An O atom (bonded to 1 In, 1 Ga and 1 Zn; to 1 In and 1 Ga without the defect; 3.05 Å from the defect) at an O vacancy (charge 0; the missing O was bonded to 2 In, 1 Ga and 1 Zn; nearest metals Ga at 1.5 Å, Zn at 1.8 Å, In at 2.0 Å, In at 2.5 Å and Zn at 3.3 Å) in amorphous InGaZnO4 (cooled at 3 K/ps) was studied in r2SCAN (remark: such values missed their lab check; a learned potential made the glass), where its NQCC C_Q for ¹⁷O equals 3.57 MHz and its EFG tensor asymmetry equals 0.75.
Within LAK on r2SCAN geometries, an O atom (bonded to 1 Ga and 3 Zn; 3.47 Å from the defect) at an O vacancy holding two H (charge 0; as two H on metals; the missing O was bonded to 2 In, 1 Ga and 1 Zn; nearest metals In at 2.1 Å, In at 2.1 Å, Ga at 2.3 Å, Zn at 2.8 Å and Ga at 3.3 Å) in amorphous In-Ga-Zn oxide (In:Ga:Zn = 3:1:2) (remark: such values missed their lab check; a learned potential made the glass; includes a lasting rearrangement of the glass) is found to have a NQCC C_Q for ¹⁷O of -2.56 MHz.
An O atom (bonded to 2 In, 1 Ga and 1 Zn; 3.24 Å from the defect) at an O vacancy holding one H (charge -1; as H on metal; the missing O was bonded to 3 In and 1 Ga; nearest metals Ga at 2.0 Å, In at 2.3 Å, In at 2.3 Å, In at 2.8 Å and Zn at 3.5 Å) in a-In–Ga–Zn–O with cation ratio In:Ga:Zn = 3:2:1 was studied in r2SCAN (remark: such values missed their lab check; a learned potential made the glass; it may ionize in a larger cell; metals trap two of the electrons, and in HSE06 such forms are almost never as stable as charge +1; includes a lasting rearrangement of the glass), where its NQCC C_Q for ¹⁷O equals -3.89 MHz and its EFG tensor asymmetry equals 0.11.
An O atom (bonded to 1 In and 3 Zn; 3.33 Å from the defect) at interstitial H (charge -1; as a hydroxyl; nearest metals Zn at 2.3 Å, Zn at 2.5 Å, Zn at 2.7 Å, In at 2.7 Å and In at 2.8 Å) in a-In–Ga–Zn–O with cation ratio In:Ga:Zn = 4:2:3 was studied in HSE06 on r2SCAN geometries (remark: such values missed their lab check; a learned potential made the glass; it may ionize in a larger cell; metals trap two of the electrons, and in HSE06 such forms are almost never as stable as charge +1; the sign means little, as η is near 1), where its NQCC C_Q for ¹⁷O equals 2.96 MHz.